Crystal; Space group; System; Functional; Remark; Result; experiment
monoclinic Ag2HgSiTe3S; Cm; -; DD-r2SCANH with spin-orbit coupling; -; computed energy band gap 1.08 eV; -
NaAgGe; Imm2; (011) surface; DFT (r2SCAN); on the NaGe side of (011), next to Ge and Na; "H2 dissociation barrier starting from the gas-phase molecule at the r2SCAN level 0.91 eV; transition-state (TS) energy for H2 splitting at the r2SCAN level 0.91 eV"; -
orthorhombic TiAsTe; Immm; (010) slab; r2SCAN+rVV10; -; WF 5.00 eV; -
α-gadolinium molybdate; -; -; DFT (r2SCAN); -; "ρ 5.64 g cm⁻³; energy above the lowest-energy combination of other phases -20 meV per atom; E_coh 6.17 eV/atom"; Gd2Mo3O12 (phase not stated): density = 4.6 g/cm³
HfTi3N2; Amm2; (100) surface, slab: large; DFT (r2SCAN); -; Cl adsorption energy (r2SCAN) -3.514 eV; -
triclinic Bi28Mo2O47; P1; N incorporated on the O sublattice (N_{O}); the study of a defect (r2SCAN, along one configuration coordinate); -; "Huang–Rhys parameter S of the defect center 7.8; width of the acceptor-related luminescence band at room temperature 0.39 eV"; -
monoclinic Pt15GeB16; Cm; -; DFT (r2SCAN); -; magnetic moment per atom 0.00 μ_B/atom; -
orthorhombic KDyTiO4; Pbcm; -; DFT (r2SCAN); 4f moments left out; magnetic moment per atom 0.00 μ_B/atom; -